DFT results

r2SCAN+rVV10 run on initially bare Ru(10-10), after adsorbing 1.1 Br per nm², 0.92 nm² cell (remark: r2SCAN+rVV10's magnetism here may be an artefact) finished: mean Bader charge before the modification (surface Ru bonded to 1 Br of the added atoms) = -0.04 e, mean Bader charge after the modification (surface Ru bonded to 1 Br of the added atoms) = 0.09 e, mean length of the intact back bonds to Ru before the modification (surface Ru bonded to 1 Br of the added atoms) = 2.627 Å, mean length of the intact back bonds to Ru after the modification (surface Ru bonded to 1 Br of the added atoms) = 2.646 Å
r2SCAN+rVV10 run on O-adsorbed GaAs(110) (θ = 0.7 O/nm², initially adsorbate-free surface), surface area of 1.35 nm² per cell (remark: a rebuilt layer, which a real surface needn't reach) finished: mean Bader charge before the modification (surface Ga bonded to 1 O of the added atoms) = 0.69 e, mean Bader charge after the modification (surface Ga bonded to 1 O of the added atoms) = 0.97 e, mean length of the intact back bonds to As before the modification (surface Ga bonded to 1 O of the added atoms) = 2.431 Å, mean length of the intact back bonds to As after the modification (surface Ga bonded to 1 O of the added atoms) = 2.535 Å